Computed values

formula, symmetry, system, method, remark, Be 1s core-level shift with respect to Be_B in the -1 charge state [eV]
hexagonal boron nitride, -, "pair made of aluminum replacing boron and beryllium replacing boron, at the measured lattice, charge -1, atom: Be with 3 N at 1.55 to 1.62 Å, part of the defect", r²SCAN ΔSCF, "such values missed their lab check, which had only other elements", 1.04
cubic BAs, F-43m, "Be on B's site next to interstitial H, charge 0, atom: Be with 1 H at 1.40 Å and 4 As at 2.10 to 2.44 Å, part of the defect", PBEsol ΔSCF on r²SCAN geometries, "such values missed their lab check, which had only other elements; one k-point can split like atoms by about 0.3 eV", 1.18